Formula & Symmetry & System & Method & Remark & Ionization potential (IP) [eV] \\
\hline
PbHgTe2 & #160 & two-dimensional crystal, 2 layers & PBE+D3(BJ) & doubtful & 5.1 \\